optB88-vdW//rev-vdW-DF2 gives the reaction Ir(EtCp)(cod)* → Ir(cyclo[C(CHCH3)CHCHCHCH])(cod)* + H* on Ir(211) precovered with 5.5 H per nm² (1.82 nm² cell, cod: 1,5-cyclooctadiene) (remark: the same calculation in rev-vdW-DF2 missed its lab check on clean surfaces' barriers; an adsorbate's ring lies on the surface, and has nearly left its metal) an activation barrier from the adsorbed reactant of 0.77 eV.
r²SCAN+rVV10//rev-vdW-DF2 gives the reaction CH3OH* → CH3O* + H* on Ru(0001) precovered with 5.9 Cl per nm² (1.02 nm² cell) (remark: the same calculation in rev-vdW-DF2 missed its lab check on clean surfaces' barriers) an activation barrier from the adsorbed reactant of 1.09 eV, a reverse activation barrier from the separately adsorbed products of 1.06 eV and an energy of the transition state less that on the clean surface, both relative to the gas of 0.13 eV.
optB88-vdW//rev-vdW-DF2 gives the elementary step HCOOH* → HCOO* + H* on Mo(321) precovered with 2.4 cyclopentadienyl groups per nm² (cell cross-section 1.67 nm^2) (remark: the same calculation in rev-vdW-DF2 missed its lab check on clean surfaces' barriers; the layer has a lower arrangement that the search missed) an activation barrier from the adsorbed reactant of 0.34 eV and a reverse activation barrier from the separately adsorbed products of 1.66 eV.
r²SCAN+rVV10//rev-vdW-DF2 predicts that N(CH3)3 transfer from adsorbed AlH(N(CH3)3) to the Al-terminated Ni2Al3(10-11) surface (leaving adsorbed AlH) (remark: the same calculation in rev-vdW-DF2 missed its lab check) has an activation barrier from the adsorbed reactant of 0.86 eV.
r²SCAN+rVV10//rev-vdW-DF2 predicts that CH2CHC* dissociating to CHCHC* + H* on Al/Cu-terminated η2-CuAl(001) (b < c < a) (remark: the same calculation in rev-vdW-DF2 missed its lab check) has an activation barrier from the adsorbed reactant of 1.39 eV.
optB88-vdW//rev-vdW-DF2 gives the reaction Cu(P(CH3)3)(Cp)* → Cu(Cp)* + P(CH3)3* on Al-terminated θ-CuAl2(001) precovered with 3.3 (Cp) per nm² (cell cross-section 1.83 nm^2) (remark: the same calculation in rev-vdW-DF2 missed its lab check on clean surfaces' barriers; the barrier may be far too high, as the path may not begin at the reactant's lowest pose; the layer rearranges into a higher form than its reference, and a lower one may exist; the search may have missed a lower arrangement of the layer) an activation barrier from the adsorbed reactant of 1.13 eV and an energy of the transition state relative to the gas-phase reactant of 0.14 eV.
r²SCAN+rVV10//rev-vdW-DF2 predicts that the reaction HfH(NH)F* → HfH(NH)* + F* on Hf/N-terminated HfN(100) (remark: the same calculation in rev-vdW-DF2 missed its lab check) has an activation barrier from the adsorbed reactant of 1.22 eV.
optB88-vdW//rev-vdW-DF2 gives the reaction H2O* → OH* + H* on Rh(211) precovered with 1.7 (Cp) per nm² (1.78 nm² cell) (remark: the same calculation in rev-vdW-DF2 missed its lab check on clean surfaces' barriers; the search may have missed a lower arrangement of the layer) an activation barrier from the adsorbed reactant of 0.72 eV and a reverse activation barrier from the separately adsorbed products of 1.22 eV.
rev-vdW-DF2 gives the reaction Ni(CH2CHCH2)(Cp)* → Ni(CH2CHCH)(Cp)* + H* on Al/Ni-terminated NiAl(110) precovered with 4.3 C2H5 per nm² (cell cross-section 0.94 nm^2) (remark: this method missed its lab check on clean surfaces' barriers; the layer rearranges into a higher form than its reference, and a lower one may exist) an activation barrier from the adsorbed reactant of 1.34 eV, an energy of the transition state relative to the gas-phase reactant of 0.96 eV and an energy of the transition state less that on the clean surface, both relative to the gas of 0.59 eV.
rev-vdW-DF2 predicts that the reaction Ni(dmap)2* → Ni(CH3N(CH3)CH2C(CH3)O)(dmap)* + H* on Ni/Si-terminated NiSi(111) precovered with 3.9 I per nm² (1.54 nm² cell, dmap: 1-dimethylamino-2-propoxide) (remark: this method missed its lab check on clean surfaces' barriers; the saddle has no imaginary mode on a rigid slab) has an activation barrier from the adsorbed reactant of 2.22 eV.
RPBE//rev-vdW-DF2 gives the reaction Ru(acac)2(CO)2* → Ru(acac)(CO)2* + acac* on Ru/Si-terminated CsCl-type RuSi(110) (acac: acetylacetonate) (remark: DFT didn't follow the whole path; the reactant is unbound in this method, so this means little) an activation barrier from the adsorbed reactant of 0.87 eV.
r²SCAN+rVV10//rev-vdW-DF2 predicts that the reaction Mo((CH3)3CN)2(N(CH3)2)2* → Mo(CH3C(CH2)(CH3)N)((CH3)3CN)(N(CH3)2)2* + H* on Si-terminated tetragonal MoSi2(112) precovered with 19.4 Mo per nm² (cell cross-section 1.65 nm^2) (remark: the same calculation in rev-vdW-DF2 missed its lab check on clean surfaces' barriers; an adsorbed state may be short-lived) has an activation barrier from the adsorbed reactant of 0.64 eV.
RPBE//rev-vdW-DF2 gives the reaction Ti(CH3)2Cp2* → Ti(CH2)(CH3)Cp2* + H* on N/Ti-terminated TiN(100) (remark: the reactant is unbound in this method, so this means little) an activation barrier from the adsorbed reactant of 1.54 eV.
optB88-vdW//rev-vdW-DF2 predicts that the reaction Ni(CH2CHCH2)(Cp)* → Ni(CH2CCH2)(Cp)* + H* on Si-terminated NiSi2(111) precovered with 5.2 CH3 per nm² (cell cross-section 1.15 nm^2) (remark: the same calculation in rev-vdW-DF2 missed its lab check on clean surfaces' barriers; DFT didn't follow the whole path) has an activation barrier from the adsorbed reactant of 1.87 eV and an energy of the transition state relative to the gas-phase reactant of 0.97 eV.
r²SCAN+rVV10//rev-vdW-DF2 predicts that the reaction Ti(CH3CH(CH3)O)4* → Ti(CH3CH(CH3)O)3(CH3C(CH3)O)* + H* on Si-terminated C54-TiSi2(111) precovered with 3.3 N(CH3)2 per nm² (cell cross-section 1.82 nm^2) (remark: the same calculation in rev-vdW-DF2 missed its lab check on clean surfaces' barriers) has an activation barrier from the adsorbed reactant of 1.80 eV and an energy of the transition state relative to the gas-phase reactant of 0.91 eV.
r²SCAN+rVV10//rev-vdW-DF2 gives Co(CO)3(NO)* dissociation to Co(CO)3* and NO* on the Si-terminated CoSi2(111) surface at a precoverage of 5.4 I nm⁻² (cell cross-section 1.12 nm^2) (remark: the same calculation in rev-vdW-DF2 missed its lab check on clean surfaces' barriers; only an estimate, as no saddle converged) an activation barrier from the adsorbed reactant of 1.11 eV and an energy of the transition state relative to the gas-phase reactant of 0.69 eV.